{"compound": "Si", "system": "Te-Sb pair (Te_Si–Sb_Si), overall spin moment 0 μB when the defect charge is +3, 1 μB when it is +2", "method": "DD-r2SCAN", "remark": "the pair isn't bound at some charges", "mass-weighted displacement ΔQ between the charge states (+3/+2) [amu^½ Å]": 2.95, "largest displacement of an atom between the charge states (+3/+2) [Å]": 0.25}
{"compound": "thermal ALD of CuAl on Al/Cu-terminated η2-CuAl(001) (axes b < c < a) from Cu(hfac)(cod), then AlH3(N(CH3)3)", "system": "doses: 10 Pa for 2 s then 100 Pa for 10 s, with 5 s purges, cod: 1,5-cyclooctadiene, hfac: hexafluoroacetylacetonate", "method": "a mean-field microkinetic model on optB88-vdW//rev-vdW-DF2 (worse than guessing on published processes)", "remark": "this model missed its lab check; the precursor already loosens a ligand as it lands; the model has no sink for the precursor's carbon, so any that stays limits growth; some by-products' volatility is assumed; saturation is unsure, as dense layers rebuild the surface; the cycles deposit an excess of the co-reactant's metal, with solid Al2O3 favoured; the co-reactant alone keeps depositing its own metal", "net Al growth per cycle (100 °C) [atoms/nm²]": 150, "net Cu growth per cycle (100 °C) [atoms/nm²]": 0.00, "net Al growth per cycle (200 °C) [atoms/nm²]": 41000, "net Cu growth per cycle (200 °C) [atoms/nm²]": 0.00}
{"compound": "amorphous In-Ga-Zn oxide (In:Ga:Zn = 2:1:3)", "system": "O atom (neighbours Ga at 1.90 Å (which has 5 O), Zn at 1.99 Å (4 O), Zn at 2.03 Å (4 O), In at 2.61 Å (6 O)), defect-free, quenched sample 1, 1 eV broadening, energy scale calibrated to ZnO's measured peak", "method": "LAK with a full core hole on r2SCAN geometries", "remark": "not checked against measurements; a learned potential made the glass", "peak cross-section of the O K-edge absorption (1st of 3 peaks) [Mb]": 1.07, "peak cross-section of the O K-edge absorption (2nd of 3 peaks) [Mb]": 0.82, "peak cross-section of the O K-edge absorption (3rd of 3 peaks) [Mb]": 0.38}
{"compound": "clean Ta(110)", "system": "reaction Br* + H* → HBr (ligand's removal by adsorbed hydrogen; following HBr → Br* + H*), 1.23 nm² surface cell", "method": "RPBE//r2SCAN+rVV10", "remark": "not checked against measurements", "reaction energy (to the separated products) [eV]": 3.04}
{"compound": "4H-SiC", "space_group": "P63mc", "system": "N on C's site next to Si on C's site, 4H polytype, charge 0, spin 1/2, on the hexagonal site of C and the quasi-cubic site of C, about Cs symmetry, nucleus: N with 4 Si at 1.88 to 1.91 Å, part of the defect, 1.91 Å from the atom with the most spin", "method": "r2SCAN on HSE06 geometries", "remark": "this charge is never the stable one; in a test radical the isotropic part was over 25% off the all-electron value", "isotropic ¹⁴N hyperfine coupling a [MHz]": 84.3, "axial ¹⁴N hyperfine coupling b (A∥ = a + 2b) [MHz]": 0.90}
{"compound": "amorphous Ga-Zn oxide (Ga:Zn = 1:5)", "system": "O atom (of a hydroxyl; neighbours Zn at 2.01 Å (which has 4 O), Zn at 2.04 Å (4 O), Zn at 2.11 Å (4 O); H at 0.992 Å; 0.99 Å from the defect) at interstitial H (charge -1; as a hydroxyl; nearest metals Zn at 2.4 Å, Ga at 2.4 Å, Zn at 2.5 Å, Zn at 2.7 Å and Zn at 2.7 Å)", "method": "LAK ΔSCF on r2SCAN geometries", "remark": "a learned potential made the glass; metals trap two of the electrons, and in HSE06 such forms are almost never as stable as charge +1; includes a lasting rearrangement of the glass; without the cell's charged background, about 0.2 eV higher per unit of positive charge", "core-level O 1s binding-energy shift (relative to its element's mean in the defect-free film) [eV]": 0.76}
{"compound": "clean Co(0001)", "system": "ordered monolayer of the alcohol C10H5F17O (R-OH → RO* + ½ H2, R = 1H,1H,2H,2H-perfluorodecyl), grafting density 2.72 molecules/nm², 1 per simulation cell", "method": "optB88-vdW on rev-vdW-DF2 geometries", "remark": "not checked against measurements; uncertain by about 0.2 μB", "change in the ferromagnetic slab's spin moment on coating [μB per molecule]": 0.0}
{"compound": "a-InGaZnO4 obtained at a quenching rate of 3 K ps⁻¹", "system": "Ga atom (bonded to 5 O; to 4 O without the defect; 3.25 Å from the defect) at an O vacancy with one H 3.6 Å away (charge -1; as H on metal; the missing O was bonded to 2 In and 1 Zn; the metals nearest to the vacant site are Zn at 1.4 Å, Ga at 1.5 Å, In at 2.4 Å, Zn at 2.9 Å and Zn at 3.5 Å)", "method": "HSE06 on r2SCAN geometries", "remark": "such values missed their lab check; a learned potential made the glass; metals trap two of the electrons, and in HSE06 such forms are almost never as stable as charge +1", "quadrupole coupling C_Q of ⁷¹Ga [MHz]": 12.7}
{"compound": "NO_Se in free-standing monolayer 1T-PtSe2", "method": "HSE06 hybrid DFT", "remark": "depends on the cell's size; such values missed their lab check", "transition level above valence band (0/-1) [eV]": 1.67, "transition level below conduction band (0/-1) [eV]": 0.31, "transition level relative to the vacuum level (0/-1) [eV]": -4.46}
{"compound": "H at an interstitial site in amorphous In-Ge oxide (In:Ge = 5:1 at. ratio)", "system": "per-site values, averaged", "method": "HISS + transition-state theory with r2SCAN prefactors", "remark": "a learned potential made the glass; not checked against measurements", "log10 of the lowest-barrier hop's rate per second (charge +1, the proton moves to another O, at 100 °C)": 4.2, "log10 of the lowest-barrier hop's rate per second (charge +1, the proton moves to another O, at 250 °C)": 6.6}
{"compound": "reaction H2* + Cl* → HCl* + H* on Al-terminated γ-TiAl(110) precovered with 11.0 Cl per nm²", "system": "surface cell area 1.37 nm²", "method": "harmonic transition-state theory on r2SCAN+rVV10//rev-vdW-DF2", "remark": "the same calculation in rev-vdW-DF2 missed its lab check on clean surfaces' barriers; the surface itself rearranges; the layer rearranges into a lower form than its reference; the layer has a lower arrangement that the search missed; the barrier may be too high, as the path starts above the reactants' lowest state; may include a further rebuilding of the surface; the layer is metastable; the slab's lower magnetic state isn't used", "log10 of the forward rate constant in s⁻¹ (200 °C, per site at unit coverages)": -21.9, "log10 of the forward rate constant in s⁻¹ (300 °C, per site at unit coverages)": -16.4, "log10 of the forward rate constant in s⁻¹ (400 °C, per site at unit coverages)": -12.5}
{"compound": "GaP (F-43m) with a substitutional carbon concentration of 1.5×10²¹ cm⁻³ (6.25% of the gallium sublattice)", "system": "periodic charge-neutral doping, pristine r2SCAN lattice constants, SOC not included", "method": "HSE06 on r2SCAN geometries", "remark": "not checked against measurements", "calculated mean energy of the majority-spin impurity band in the gap (above the valence band edge) [eV]": 1.74, "calculated bottom of the majority-spin impurity band in the gap (above the valence band edge) [eV]": 1.15, "calculated top of the majority-spin impurity band in the gap (above the valence band edge) [eV]": 1.87, "filling of the majority-spin impurity band in the gap [%]": 75, "share on C of the majority-spin impurity band in the gap [%]": 19, "share on C's neighbors of the majority-spin impurity band in the gap [%]": 34}